r²SCAN+rVV10 run on BaGe2P2 [P42mc] finished: theoretical density = 4.63 g/cm³, energy relative to the most stable decomposition products = -21 meV atom⁻¹, cohesive energy = 4.13 eV per atom; vs measured: density = 4.6 g/cm³ (single crystal, measured density)
DFT (r2SCAN) run on CuAsTe [Pnma, #62] finished: atomic volume = 25 A^3/atom
DFT (r2SCAN) run on Hf2Ta2C2AsP [Pm] finished: elastic shear modulus = 147 GPa, E-modulus = 359 GPa
DFT (r2SCAN) run on Sc2Ta2C3N [I4/mmm, #139], (001) face finished: specific surface energy = 1.6 J/m2
r²SCAN with the gap of HSE06, with independent particles run on LiCaTiTaO6 [R3, #146] finished: k (film, λ = 365 nm) = 0.00, film refractive index at 365 nm = 2.30
DFT (r2SCAN) run on BeZrN2 [P3m1], (01-12) surface finished: specific surface energy = 1.3 J/m2
DFT (r2SCAN) run on MgTiB4 [P6/mmm, #191] finished: theoretical density = 3.52 g/cm³, cohesive energy = 5.82 eV per atom, electronic DOS g(EF) = 0.13 per eV per atom
a thermal average over PBEsol's bands (fitted to HSE06's) run on SrTi2O5 [Cmcm, #63] finished: m*h,cond (HSE06 bands) = 1.154 mₑ
DFT (r2SCAN) run on TiAl5 [P6322, #182], (11-21) face finished: specific surface energy = 1.3 J/m2
DFT (r2SCAN) run on Rb4Re2O9 [C2] finished: atomic volume = 19 A^3/atom
optB86b-vdW run on Sc2Ti [P6/mmm] finished: theoretical density = 3.69 g/cm³, energy relative to the most stable decomposition products = 143 meV atom⁻¹, electronic DOS g(EF) = 1.68 per eV per atom
DFT (r2SCAN) run on Cu4Si2SeS5 [P1, #1] finished: formation energy = -0.5 eV per atom
Eliashberg theory (on r²SCAN's linear response, with PBEsol's spin-orbit correction) run on Lu3NbOs4 [P4/mmm, #123], spin-orbit: if heavy finished: r2SCAN-based isotropic Migdal–Eliashberg critical temperature corrected for spin-orbit interaction where applicable = 0.0 K, anisotropic Migdal–Eliashberg critical temperature Tc (r²SCAN, SOC-corrected where applicable) = 0.6 K, r2SCAN electron-phonon coupling constant λ including any spin-orbit correction = 0.34, logarithmic moment ω_log of the Eliashberg spectral function at the r2SCAN level, after any spin-orbit correction = 13.4 meV, electronic heat capacity coefficient calculated with r2SCAN, after any correction for spin-orbit interaction = 14.32 mJ/(mol K²), product λ⟨ω²⟩ of EPC constant and mean square phonon frequency = 73 meV²
r²SCAN+U run on Mg3TiO4 [I4/mmm, #139] finished: theoretical density = 3.91 g/cm³, energy relative to the most stable decomposition products = 94 meV atom⁻¹
DFT (r2SCAN) run on Cu4Pb3Ge [I4/mmm, #139] finished: atomic volume = 20 A^3/atom
HSE06+D3 run on Tl2S [P-3m1] finished: formation energy = -0.3 eV per atom; vs measured: Tl2S (R-3): formation enthalpy = -22.7 kcal/mol (298 K)
HSE06+D3 run on Li2SrS2 [Pnma, #62] finished: formation energy = -1.9 eV per atom
DFT (r2SCAN) run on Ir3Ga4Al [P-4n2, #118], (001) face finished: work function φ = 4.4 eV
DFT (r2SCAN) run on ScCoC2 [P4/nmm] finished: fully quasi-harmonic mean linear thermal expansivity at T = 300 K computed with r2SCAN = 7.5 ppm/°C, fraction of the positive contribution to thermal expansion canceled by modes with negative Grüneisen parameters at 300 K (r2SCAN) = 0.00 %
r²SCAN+rVV10 run on chalcopyrite InGaP2 [I-42d] finished: magnetic moment per atom = 0.0 μB per atom
r²SCAN+U run on ZnFeOF3 [P21/m, #11] finished: magnetic moment per atom = 0.0 μB per atom
r²SCAN+rVV10 run on Be8SnTe10 [P2221, #17] finished: bulk modulus B0 = 52 GPa
DFT (r2SCAN) run on Na3IrB [P4/nmm] finished: second-largest principal plasma energy ħω_p as a fraction of the largest = 1, solar-weighted absorptance of a planar surface = 32 %, visible light transmittance of a film 10 nm thick = 74 %, −ε′/ε″ (633 nm) = 1.48, R(633 nm) = 64 %, reflectance difference between polarizations at 633 nm = 17 points
DFT (r2SCAN) run on ZnBe31O32 [P-4m2, #115] finished: elastic shear modulus = 157 GPa, E-modulus = 381 GPa
DFT (PBEsol) run on MoTcN [P4/nmm] finished: elastic shear modulus = 129 GPa, E-modulus = 342 GPa
DFT (r2SCAN) run on Sr8Be2GeSi5B4O28 [P1, #1] finished: bulk modulus B0 = 108 GPa
hybrid DFT (HSE06) run on Cs2WO3(TeO3) [P21/m, #11] finished: atomic volume = 23 A^3/atom
derived from Boltzmann transport at a constant relaxation time (r²SCAN's bands fitted to HSE06's, with spin-orbit coupling), and from Boltzmann transport with scattering in proportion to the density of states (r²SCAN's bands fitted to HSE06's, with spin-orbit coupling) run on La2BiO2 [Cmcm, #63], temperature: 300, bands: hse06 finished: S (undoped, T = 300 K, consensus of the CRTA and DOS scattering models) = 81 μV/K
r²SCAN+U run on ScCm7Mo6O30 [P1, #1] finished: elastic shear modulus = 45 GPa, E-modulus = 118 GPa
hybrid DFT (HSE06) run on BeXeF2 [C2221, #20] finished: calculated minimum direct band gap = 7.25 eV, calculated fundamental gap including spin–orbit effects = 6.78 eV
DFT (r2SCAN) run on VGe [P213, #198] finished: atomic volume = 14 A^3/atom
r²SCAN+D4 run on La2HPO2 [Cm, #8] finished: bulk modulus B0 = 94 GPa